First-principles data

Task: estimate the r2SCAN shifted to the HSE06 gap result for Ca2Si in Fm-3m.
Answer: direct absorption at 589 nm 20 per μm and efficiency of an ideal solar cell 0.5 μm thick by direct absorption 30.1 %

Task: estimate the r2SCAN shifted to the HSE06 gap result for cubic Ca6Ge2NF in #225.
Answer: direct absorption at 589 nm 28 per μm and efficiency of an ideal solar cell 0.5 μm thick by direct absorption 23.2 %

Task: estimate the r2SCAN+rVV10 shifted to the HSE06 gap result for rock-salt PbSe in #225.
Answer: direct absorption at 589 nm 22 per μm and efficiency of an ideal solar cell 0.5 μm thick by direct absorption 20.9 %

Q: What does r2SCAN shifted to the HSE06 gap give for cubic Sr8CaCu4Re3O24 in #221?
A: The direct absorption at 589 nm is 0.00 per μm and the efficiency of an ideal solar cell 0.5 μm thick by direct absorption is 20.4 %.